r²SCAN+rVV10 with HSE06 band edges predicts that Fm-3m CaO(100) on Cmc21 SrBi2Ta2O9(100) has a valence band discontinuity ΔEv (positive if higher in CaO) of -0.0754 eV and a conduction band discontinuity ΔEc (positive if higher in CaO) of 1.50 eV.

r²SCAN+rVV10 with HSE06 band edges predicts that the orthorhombic TlI(010)/rhombohedral Al2O3(01-12) interface has a valence band discontinuity ΔEv (positive if higher in TlI) of 2.36 eV and a conduction band discontinuity ΔEc (positive if higher in TlI) of -3.59 eV.

r²SCAN+rVV10 with HSE06 band edges gives the cubic Cu2O(110)/cubic CdS(110) interface a valence band discontinuity ΔEv (positive if higher in Cu2O) of 0.790 eV and a conduction band discontinuity ΔEc (positive if higher in Cu2O) of 0.632 eV.

r²SCAN+rVV10 with HSE06 band edges gives the cubic CdF2(110)/tetragonal BaWO4(001) interface a valence band discontinuity ΔEv (positive if higher in CdF2) of -1.85 eV and a conduction band discontinuity ΔEc (positive if higher in CdF2) of -2.84 eV.

r²SCAN+rVV10 with HSE06 band edges gives the orthorhombic LaAsTe(001)/cubic Si(100) interface, coincidence cell 3 a valence band discontinuity ΔEv (positive if higher in LaAsTe) of 0.328 eV and a conduction band discontinuity ΔEc (positive if higher in LaAsTe) of -0.333 eV.

r²SCAN+rVV10 with HSE06 band edges gives the orthorhombic BeAl2O4(010)/cubic CdTe(100) interface a valence band discontinuity ΔEv (positive if higher in BeAl2O4) of -3.64 eV and a conduction band discontinuity ΔEc (positive if higher in BeAl2O4) of 3.48 eV.

r²SCAN+rVV10 with HSE06 band edges predicts that the orthorhombic AlGaN2(010) [wurtzite (10-10)]/cubic LiCl(100) interface has a valence band discontinuity ΔEv (positive if higher in AlGaN2) of 1.55 eV and a conduction band discontinuity ΔEc (positive if higher in AlGaN2) of -1.96 eV.

r²SCAN+rVV10 with HSE06 band edges gives the monoclinic As2Te3(001)/orthorhombic Li3PO4(100) interface a valence band discontinuity ΔEv (positive if higher in As2Te3) of 2.79 eV and a conduction band discontinuity ΔEc (positive if higher in As2Te3) of -4.50 eV.

r²SCAN+rVV10 with HSE06 band edges gives P63/mmc MoS2(0001) on Fm-3m CsF(100) a valence band discontinuity ΔEv (positive if higher in MoS2) of 1.10 eV and a conduction band discontinuity ΔEc (positive if higher in MoS2) of -4.80 eV.

r²SCAN+rVV10 with HSE06 band edges gives the cubic MgIn2S4(100)/cubic GaP(100) interface a valence band discontinuity ΔEv (positive if higher in MgIn2S4) of -1.18 eV and a conduction band discontinuity ΔEc (positive if higher in MgIn2S4) of -0.662 eV.

r²SCAN+rVV10 with HSE06 band edges gives the cubic CdS(110)/cubic BaSnO3(110) interface, coincidence cell 3 a valence band discontinuity ΔEv (positive if higher in CdS) of 1.23 eV and a conduction band discontinuity ΔEc (positive if higher in CdS) of 0.751 eV.

r²SCAN+rVV10 with HSE06 band edges gives I-42d CdGeAs2(100) on Fd-3m ZnGa2O4(100) a valence band discontinuity ΔEv (positive if higher in CdGeAs2) of 3.07 eV and a conduction band discontinuity ΔEc (positive if higher in CdGeAs2) of -0.896 eV.

r²SCAN+rVV10 with HSE06 band edges predicts that I4/mmm BaO2(001) on Fm-3m PbSe(100) has a valence band discontinuity ΔEv (positive if higher in BaO2) of -1.57 eV and a conduction band discontinuity ΔEc (positive if higher in BaO2) of 1.97 eV.

r²SCAN+rVV10 with HSE06 band edges gives the cubic InAs(110)/cubic PbSe(110) interface, coincidence cell 3 a valence band discontinuity ΔEv (positive if higher in InAs) of 0.0395 eV and a conduction band discontinuity ΔEc (positive if higher in InAs) of 0.0196 eV.

r²SCAN+rVV10 with HSE06 band edges predicts that the cubic SrO(100)/cubic AlP(100) interface has a valence band discontinuity ΔEv (positive if higher in SrO) of -2.35 eV and a conduction band discontinuity ΔEc (positive if higher in SrO) of 0.157 eV.

r²SCAN+rVV10 with HSE06 band edges predicts that the orthorhombic GdAlO3(001)/tetragonal AlInAs2(100) [zincblende (110)] interface, coincidence cell 2 (remark: 4f levels left out) has a valence band discontinuity ΔEv (positive if higher in GdAlO3) of -3.26 eV and a conduction band discontinuity ΔEc (positive if higher in GdAlO3) of 2.18 eV.

r²SCAN+rVV10 with HSE06 band edges gives the tetragonal PrOI(001)/cubic Ge(110) interface, coincidence cell 2 (remark: 4f levels left out) a valence band discontinuity ΔEv (positive if higher in PrOI) of -2.38 eV and a conduction band discontinuity ΔEc (positive if higher in PrOI) of 1.27 eV.

r²SCAN+rVV10 with HSE06 band edges predicts that F-43m LuNiSb(110) on R-3m KPrS2(10-14) (remark: 4f levels left out) has a valence band discontinuity ΔEv (positive if higher in LuNiSb) of 2.33 eV and a conduction band discontinuity ΔEc (positive if higher in LuNiSb) of -0.405 eV.

r²SCAN+rVV10 with HSE06 band edges gives the tetragonal AuBr(001)/cubic GaAs(110) interface a valence band discontinuity ΔEv (positive if higher in AuBr) of -0.642 eV and a conduction band discontinuity ΔEc (positive if higher in AuBr) of 0.556 eV.

r²SCAN+rVV10 with HSE06 band edges gives the tetragonal HfO2(001)/cubic SrO(100) interface, coincidence cell 2 a valence band discontinuity ΔEv (positive if higher in HfO2) of -2.19 eV and a conduction band discontinuity ΔEc (positive if higher in HfO2) of -0.655 eV.

r²SCAN+rVV10 with HSE06 band edges gives the cubic GaAs(100)/cubic BaSnO3(100) interface, coincidence cell 2 a valence band discontinuity ΔEv (positive if higher in GaAs) of 1.74 eV and a conduction band discontinuity ΔEc (positive if higher in GaAs) of 0.457 eV.

r²SCAN+rVV10 with HSE06 band edges gives the monoclinic CaAl4O7(110)/monoclinic Bi2O3(010) interface a valence band discontinuity ΔEv (positive if higher in CaAl4O7) of -1.41 eV and a conduction band discontinuity ΔEc (positive if higher in CaAl4O7) of 1.41 eV.

r²SCAN+rVV10 with HSE06 band edges predicts that the cubic Ag3PO4(110)/tetragonal InGaAs2(100) [zincblende (110)] interface has a valence band discontinuity ΔEv (positive if higher in Ag3PO4) of -0.746 eV and a conduction band discontinuity ΔEc (positive if higher in Ag3PO4) of 0.463 eV.

r²SCAN+rVV10 with HSE06 band edges gives the cubic PbSe(100)/orthorhombic PbZrO3(001) interface a valence band discontinuity ΔEv (positive if higher in PbSe) of 1.98 eV and a conduction band discontinuity ΔEc (positive if higher in PbSe) of -1.24 eV.